Simulation summary

1. Mo(HN(CH3)2)(N(CH3)2)(NH) adsorbed on Mo/N-terminated β-Mo2N(001): optB88-vdW//rev-vdW-DF2 (remark: the same calculation in rev-vdW-DF2 missed its lab check) formation energy (against Mo(s), CH4(g), NH3(g) and H2(g)) 1.15 eV
2. the gas-phase dissociative electron attachment e⁻ + InH2Ph → InH2 + Ph⁻: ωB97M-V//ωB97X-D3(BJ) (remark: not checked against measurements) thermochemical threshold energy at 0 K 2.09 eV
3. the gas-phase reaction SiH3Br → SiH2 + HBr: CCSD(T)//PBE0-D3(BJ) reaction enthalpy at 298 K 307.4 kJ/mol
4. Si(100)-(2×1):H with one H per dimer atom, bis(ethylcyclopentadienyl)ruthenium adsorbed on a full inhibitor layer of butylphosphonic acid (bound by BuPO3H2 + H* → PC4H10O3* + H2; 5.1 per nm²), less one molecule per cell,, in-plane cell area 1.18 nm²: rev-vdW-DF2//r2SCAN+rVV10 (remark: not checked against measurements) molecular adsorption energy (negative if bound) -0.67 eV